Simulation summary

Q: What does r2SCAN give for Al5 As4 Ga2 Sb3 in No. 160?
A: The a-axis lattice constant is 4.164 Å, the c is 71.43 Å, the ρ is 4.362 g/cc and the mean nearest-neighbour (NN) spacing is 2.510 Å.

Task: estimate the HISS result for O9 V4 in No. 62 (+1% uniaxial strain along [010]).
Answer: maximum local spin moment 0.830 μ_B, energy relative to the unstrained structure 1.033 meV/atom and uniaxial tensile stress (negative in compression) 2.878 GPa

Task: estimate the LDA result for scandium oxide (Sc$_{2}$O$_{3}$) in No. 160.
Answer: formation enthalpy -3.80 eV per atom
Experiment gives Sc2O3 (C-type (bcc), Ia-3) a formation enthalpy of -1909 kJ/mol (298.15 K).

Q: What does r2SCAN give for Ir5 Ni1 in No. 38?
A: The calculated VBM–CBM gap is 0.00 eV.

Task: estimate the PET-OMat-S (machine-learned potential) result for RbKBa2P2 in P-4m2.
Answer: formation enthalpy -0.64 eV per atom

Q: What does PBEsol give for Pt3CuAl4 in Pmmm?
A: The reflectivity R(λ = 589 nm) is 64.74 %, the 589 nm refractive index is 2.490, the optical extinction coefficient at a wavelength of 589 nm is 4.008 and the optical extinction coefficient at a wavelength of 193 nm is 1.901.

Q: What does optPBE-vdW give for yttrium tantalate (YTaO$_{4}$) in No. 36?
A: The CBM effective mass is 1.64 m₀.

Q: What does rSCAN give for Au1 F6 Rb1 in No. 166?
A: The hole effective mass m$_{h}$* harmonically averaged over directions is 4.365 m₀.

Q: What does optB88-vdW give for Ba2 Sr1 Te3 in No. 164?
A: The CBM effective mass is 0.35 m₀.

Task: estimate the PET-OMat-S (machine-learned potential) result for Ag1 Ca4 Pt1 in No. 15 (+1.6% biaxial strain in the (001) plane).
Answer: mean atomic volume 31.2 Å3/atom

Q: What does RPA@r2SCAN give for N2 Nb1 Ti1 in No. 166?
A: The formation enthalpy is -1.42 eV per atom.

Task: estimate the HSE06 result for germanium disulfide (GeS$_{2}$) in No. 122 (+2% biaxial strain in the (100) plane).
Answer: CBM effective mass 0.51 m₀